Simulation summary

- Pd in Fm-3m, interstitial He, another low site, He next to 4 Pd, 1.61 Å from the nearest ideal Pd site: r2SCAN+rVV10 on rescaled r2SCAN geometries (remark: not checked against measurements; run without spin, though r2SCAN would give the crystal moments) relative energy (above r2SCAN's most stable site, which has He next to 6 Pd; without zero-point energy) 0.12 eV
- hexagonal MoC (molybdenum monocarbide) in P-6m2, interstitial F atom (F_i), another low site, F takes a site of C and pushes that atom out, F next to 6 Mo and 3 C, host C displaced off the lattice sites, 0.43 Å from the nearest ideal C site: r2SCAN+rVV10 on rescaled r2SCAN geometries (remark: not checked against measurements) relative energy (above r2SCAN's most stable site, which has F next to 3 Mo and 6 C; without zero-point energy) 0.12 eV
- Ta in P42/mnm, interstitial He, another low site, He next to 4 Ta, 1.83 Å from the nearest ideal Ta site: r2SCAN+rVV10 on rescaled r2SCAN geometries (remark: not checked against measurements) relative energy (above r2SCAN's most stable site, which has He next to 4 Ta; without zero-point energy) 0.01 eV
- trigonal V2N (divanadium nitride) in P-31m, interstitial C atom (C_i), another low site, C takes a site of N and pushes that atom out, C next to 6 V, host N displaced off the lattice sites, 0.01 Å from the nearest ideal N site: RPBE on rescaled r2SCAN geometries (remark: not checked against measurements; the lowest interstitial has a host atom off its site, which may take a high barrier to reach) relative energy (above r2SCAN's most stable site, which has C next to 6 V and 1 N, host N displaced off the lattice sites; without zero-point energy) 0.06 eV
- TiSi2 in Fddd, interstitial P, another low site, P takes a site of Si and pushes that atom out, P next to 5 Ti and 6 Si, host Si displaced off the lattice sites, 0.00 Å from the nearest ideal Si site: RPBE on rescaled r2SCAN geometries (remark: not checked against measurements; the lowest interstitial has a host atom off its site, which may take a high barrier to reach) relative energy (above r2SCAN's most stable site, which has P next to 5 Ti and 9 Si, host Si displaced off the lattice sites; without zero-point energy) 0.00 eV